Simulation summary

- Sn2Ge2Se3Te (Pm), Bi substituting for Te (3-fold site), 1 in 4: r²SCAN+rVV10 calculated widest gap near the Fermi level 0.617 eV, calculated gap between filled and empty levels 0.000 eV
- OsTe2, (010) film, about 13 Å thick, with S for the outermost Te: optB88-vdW calculated band gap 0.00 eV
- HgZn$_4$S$_2$Te$_3$ (11-20) surface (R3m), 8.3 Å film: DFT (r2SCAN) surface energy 0.14 J/m²
- CaMg$_2$Hg$_3$O$_6$ (C2/m): hybrid DFT (HSE06) formation energy -1.59 eV per atom
- TbH$_2$O$_2$Cl (010) surface (P2$_1$/m), 3.6 Å film: DFT-PBEsol (remark: not the ground state) magnetic moment 1.00 μB per atom
- Ba$_2$PrSbO$_6$ (R-3): DFT-PBEsol lattice constant a 6.054 Å, lattice constant c 14.68 Å
- Pd$_3$Al (P4/mbm), gold-for-palladium substitution (Au$_\text{Pd}$) (site 1 of 3), 1 in 24: DFT-PBEsol substitution energy 0.05 eV
- Ga$_3$Al$_2$P$_2$Sb$_3$ (010) surface (Cm), 4.1 Å film: N12-SX electron affinity 3.26 eV
- ordered Sn$_{0.125}$Ge$_{0.4375}$Si$_{0.4375}$ (Pm), antimony-for-tin substitution (Sb$_\text{Sn}$) (next to 3 Ge and 1 Si), 1 in 4: BEEF-vdW substitution energy 0.38 eV
- Sn3AsTe2 (I4/mmm), (110) surface, 12.1 Å film: DFT-PBEsol (remark: doubtful) density of states within about 0.2 eV of the Fermi level 0.446 states/eV per atom
- AsP (R-3m), sheet, 1 layer: vdW-DF3-opt2 (remark: doubtful) ionization energy 5.82 eV
- MgCd4O5 (I-4), (100) surface, 3.9 Å film: DFT-PBEsol ionization energy 5.83 eV
- LaPd$_5$Ag$_2$ (I4/mmm): DFT-PBEsol density of states within about 0.2 eV of the Fermi level 0.314 states/eV per atom, shear modulus (Hill average) 43.94 GPa, Young's modulus (Hill average) 119.3 GPa, elastic constant C11 186.6 GPa, elastic constant C12 99.20 GPa, elastic constant C13 128.9 GPa
- WCo5Al4 (P4/mmm), (110) surface, 7.8 Å film: DFT (r2SCAN) surface energy 2.65 J/m²
- Nb$_2$NiAl$_3$ (10-10) surface (P6$_3$/mmc), 4.4 Å film: SOGGA density of states within about 0.2 eV of the Fermi level 0.915 states/eV per atom
- Ta$_3$NbSeS$_{11}$ (Pm): r²SCAN+D3(BJ) volume 18.9 Å³ per atom
- In2GaAlTe4 (C2), (100) surface, 17.6 Å film: HISS electron affinity 3.99 eV
- A15 V$_3$Pd (Pm-3n), silicon-for-palladium substitution (Si$_\text{Pd}$), 25% Si: vdW-DF3-opt1 density of states within about 0.4 eV of the Fermi level 1.003 states/eV per atom
- Hf$_3$Zn$_3$N (Fd-3m), aluminum-for-zinc substitution (Al$_\text{Zn}$) (12-fold site), 1 in 12: vdW-DF-cx (remark: doubtful: it includes the strain energy of another functional's geometry) substitution energy -0.20 eV
- Te$_2$Se (P6$_3$mc), freestanding sheet, 1 layer: LDA (VWN) electron effective mass 0.09 electron masses
- LaIr$_2$Al$_3$ (110) surface (Cmcm), 12.3 Å film: N12 (remark: doubtful: it includes the strain energy of another functional's geometry) surface energy 1.91 J/m²
- Cd$_2$HgTe$_3$, film with its surfaces parallel to the (010) planes, about 14 Å thick ({110} on the underlying cubic axes): hybrid DFT (HSE06) electron affinity 3.88 eV
- Cu$_3$PSe$_4$ (copper selenophosphate) (Pmn2$_1$), mercury-for-copper substitution (Hg$_\text{Cu}$) (site 1 of 2), 1 in 12: DFT-PBEsol substitution energy 0.74 eV
- CoPd (Pmma): DFT-PBEsol spin polarisation near the Fermi level -74.24 %